First-principles data

formula & theory & remark & shortest adatom–Mo bond length at the global-minimum site [Å] & height h at the preferred adsorption site, above the top atom of the clean surface [Å] & Bader charge q in the most favorable site [e] & absolute Hirshfeld spin moment of the adatom at its most stable site [μB] \\
\hline
Ru monomer on Mo(110) with a quarter of the first-layer atoms replaced by Ag & r2SCAN+rVV10 & the adatom is metastable, as it's lower once it enters or rearranges the surface; the added element's arrangement is assumed & 2.39 & 1.28 & -0.56 & 0.00 \\